Computed values

Formula	System	Method	Remark	Bader charge on Zr in the ground state [e]	Bader charge of Zr with the core hole (hole charge included) [e]
hydroxylated m-ZrO₂(-111) at a bridging OH coverage of 4.5 nm⁻²	surface Zr atom (bonded to 6 O, and to S of the adsorbate; 1.6 Å below the adsorbate-free surface's top heavy atom) beside intact adsorbed MeSH, adsorbate coverage of 0.75 per nm²	r2SCAN on r2SCAN+rVV10 geometries	at best metastable, as a reacted form is lower	2.62	2.66